Calculated properties

compound, space group, system, theory, remark, result, experiment
MoSi2-type Zr2Pd, I4/mmm, +1.5% shear strain between [110] and [001], OFR2, -, density of electronic states g(E) within roughly 0.2 eV on either side of the Fermi level 0.666 states/eV per atom; average band velocity magnitude at EF 4.322 10⁵ m/s; total energy per atom referenced to zero strain 0.896 meV/atom; shear stress 0.975 GPa, -
CrMo2O6Ta, R3, -, PBEsol+SOC, doubtful, density of electronic states g(E) within roughly 0.2 eV on either side of the Fermi level 0.352 states/eV per atom; largest on-site spin moment 2.146 μB; max. abs. orbital moment on a single atom 0.041 μB, -
In2Sn, P6_3/mmc, -, DFT (PBEsol), -, density of electronic states g(E) within roughly 0.2 eV on either side of the Fermi level 0.471 states/eV per atom, -
CuSnZr, P-6m2, -, HSE06 hybrid DFT, -, density of electronic states g(E) within roughly 0.2 eV on either side of the Fermi level 0.345 states/eV per atom, -
BaIn2Ga2, I4/mmm, at 4 GPa, DFT-LDA, -, density of electronic states g(E) within roughly 0.2 eV on either side of the Fermi level 0.206 states/eV per atom, -
NiRh5, P4/mmm, uniaxial strain ∥ [001]: +2%, AM05, -, density of electronic states g(E) within roughly 0.2 eV on either side of the Fermi level 1.486 states/eV per atom; total energy per atom referenced to zero strain 4.317 meV/atom; axial stress under uniaxial loading (tensile positive) 5.260 GPa, -
NbSnZr, I4/mmm, under biaxial strain of +2% in the (110) plane, DFT-LDA, -, density of electronic states g(E) within roughly 0.2 eV on either side of the Fermi level 0.577 states/eV per atom; total energy per atom referenced to zero strain 16.75 meV/atom; average of the two in-plane principal stresses (tension taken as positive) 6.287 GPa, -
AuHfPt2, I4/mmm, under biaxial strain of +0.5% in the (001) plane, DFT (PBEsol), -, density of electronic states g(E) within roughly 0.2 eV on either side of the Fermi level 0.287 states/eV per atom; average band velocity magnitude at EF 6.842 10⁵ m/s; total energy per atom referenced to zero strain 0.677 meV/atom; average of the two in-plane principal stresses (tension taken as positive) 1.398 GPa, -
MgSn, Pm-3m, -, LDA+SOC, -, density of electronic states g(E) within roughly 0.2 eV on either side of the Fermi level 0.485 states/eV per atom, -
L10 MnRh, P4/mmm, -, DFT (PBEsol), -, density of electronic states g(E) within roughly 0.2 eV on either side of the Fermi level 0.778 states/eV per atom; average band velocity magnitude at EF 3.897 10⁵ m/s; electron spin polarization in an energy window around EF 76.47 %; largest on-site spin moment 3.426 μB, "ordered moment = 2.3 μB (tetragonal CuAu (L1_0) type, for Mn, 77 K, neutron diffraction)"
CdPd2Zr, Fm-3m, with the lattice vectors of ZrPd2In, DFT-LDA, -, density of electronic states g(E) within roughly 0.2 eV on either side of the Fermi level 0.636 states/eV per atom; average band velocity magnitude at EF 5.007 10⁵ m/s, -
ScIr2In, Fm-3m, on the lattice of ScNi2In, TPSS, -, density of electronic states g(E) within roughly 0.2 eV on either side of the Fermi level 0.122 states/eV per atom, -
ordered CaZnSi0.5Ge0.5, P-6m2, -, r2SCAN meta-GGA, -, density of electronic states g(E) within roughly 0.2 eV on either side of the Fermi level 0.196 states/eV per atom; Hill-averaged shear modulus GH 47.34 GPa; VRH Young's modulus 111.8 GPa; elastic tensor component C11 162.7 GPa; elastic tensor component C12 29.89 GPa; elastic tensor component C13 27.52 GPa, -
Sc2NiIn, P4/mmm, -, MS0, -, density of electronic states g(E) within roughly 0.2 eV on either side of the Fermi level 0.528 states/eV per atom; average band velocity magnitude at EF 5.210 10⁵ m/s, -
ordered ZrIn0.5Al0.5, P4/mmm, -, r2SCAN+SOC, -, density of electronic states g(E) within roughly 0.2 eV on either side of the Fermi level 0.663 states/eV per atom; average band velocity magnitude at EF 4.216 10⁵ m/s, -
AgAuLa2, R-3m, -, r2SCAN+SOC, -, density of electronic states g(E) within roughly 0.2 eV on either side of the Fermi level 1.106 states/eV per atom; average band velocity magnitude at EF 2.494 10⁵ m/s, -